First-principles data

Cs<sub>4</sub>Co<sub>2</sub>Se<sub>3</sub>SF<sub>2</sub> (Cm, monoclinic) by DFT-HSE06 → mixing energy relative to Cs<sub>2</sub>CoS<sub>2</sub>F and Cs<sub>2</sub>CoSe<sub>2</sub>F in the P-3m1 structure 3.620 meV atom⁻¹